DFT results

With r²SCAN+rVV10, we obtain for Pbcn-phase Hf₀.₅Zr₀.₅O₂ with Sr and Ta substituting 6.25% and 12.5% of the cations, respectively (cell and ions relaxed to zero stress, single Hf₁₃Zr₁₃Ta₄Sr₂O₆₄ SQS cell) an effective number of nearest neighbors of Sr of 6.6, a mean bond length of strontium atoms of 2.435 angstrom, an effective number of nearest neighbors of O of 2.8 and a mean bond length of oxygen atoms of 2.077 angstrom.